Task: estimate the HSE06 on r²SCAN geometries result for an O atom (bonded to 2 Ga and 1 Zn; 3.78 Å from the defect) at interstitial H (charge -1; as a hydroxyl; nearest metals Ga at 2.5 Å, Zn at 2.5 Å, Zn at 2.5 Å, Zn at 2.6 Å and Ga at 2.7 Å) in amorphous oxide of Ga and Zn in the atomic ratio 2:1 (remark: such values missed their lab check; a learned potential made the glass; metals trap two of the electrons; includes a lasting rearrangement of the glass).
Answer: C_Q(¹⁷O) 5.31 MHz

Task: estimate the r²SCAN+rVV10 with HSE06 band edges result for a W atom occupying an Al lattice site (W_{Al}) in GaAlSb2 in P-4m2 (atomically ordered alloy) (remark: such peaks were too low in GaN).
Answer: luminescence peak if a centre of charge 0 captures a hole radiatively 0.60 eV

Task: estimate the harmonic transition-state theory on rev-vdW-DF2 result for the reaction Rh(EtCp)(cod)* → Rh(cyclo[C(CHCH3)CHCHCHCH])(cod)* + H* on Rh(111) precovered with 5.7 CO per nm² (1.57 nm² cell, cod: 1,5-cyclooctadiene) (remark: this method missed its lab check on clean surfaces' barriers; may be too fast, as any rise to the separated fragments isn't counted).
Answer: log₁₀ of the forward rate constant k_f (s⁻¹) at 200 °C 10.2, log₁₀ of the forward rate constant k_f (s⁻¹) at 300 °C 10.7 and log₁₀ of the forward rate constant k_f (s⁻¹) at 400 °C 11.0

Q: What does HSE06 hybrid DFT give for a Cu atom occupying a Hf lattice site (Cu_{Hf}) in HfZrO4 in P-1 (atomically ordered alloy) (remark: this charge state isn't settled)?
A: The r_min(Cu–O), charge state q = +3 is 1.80 angstrom and the magnitude of the Cu displacement from its lattice site for defect charge +3 is 0.65 angstrom.

Task: estimate the HSE06 ΔSCF on r²SCAN+rVV10 geometries result for a Si atom (bonded to 3 C and Cl) of intact adsorbed SiMe3Cl on bare InP (110) substrate (surface coverage 0.68 nm⁻²) (remark: its lab check passed, but had no case like this).
Answer: Si 2p3/2 binding energy (referenced to the vacuum level of the adsorbate-free surface, calibrated to one measured line) 106.66 eV

Task: estimate the r2SCAN meta-GGA result for a Zn atom (bonded to 5 O; 3.57 Å from the defect) at interstitial H (charge -1; as H on metal; nearest metals Zn at 1.6 Å, Zn at 1.7 Å, In at 3.1 Å, In at 3.4 Å and Zn at 3.4 Å) in amorphous In-Ga-Zn oxide (In:Ga:Zn = 5:1:6) (remark: such values missed their lab check; a learned potential made the glass; usually not the lowest form at this charge; includes a lasting rearrangement of the glass).
Answer: ⁶⁷Zn NQCC (C_Q) -23.9 MHz and EFG asymmetry parameter η 0.36

Q: What does HSE06 hybrid DFT give for a Ga atom occupying a Si lattice site neighboring a Ge vacancy (Ga_{Si}–V_{Ge}) in zinc blende SiGe in F-43m (ordered compound, not a random alloy, M_tot(q = 0) = 1 μB, M_tot(q = -1) = 2 μB) (remark: the same atoms are lower as another defect; the spin is unsure; such energies were too low in their lab check)?
A: The E_em^vert (e⁻ capture, initial q = 0) is 0.45 eV, the vertical electron photoionization energy of the defect in charge state -1 is 0.80 eV, the photon energy of vertical emission on hole capture at charge -1, if radiative is 0.29 eV and the vertical absorption energy for exciting a valence band electron to the defect at charge 0 is 0.64 eV.

Task: estimate the RPBE//rev-vdW-DF2 result for the reaction Ru(CH2CHCHCH2)(PhEt)* → Ru(cyclo[C(CH2CH2)CHCHCHCHCH])(CH2CHCHCH2)* + H* on Ru(10-15) precovered with 1.2 PhEt per nm² (1.69 nm² cell, PhEt: ethylbenzene) (remark: the barrier may be too high, as the path starts above the reactants' lowest state).
Answer: apparent activation barrier, referenced to the gas-phase reactant 0.00 eV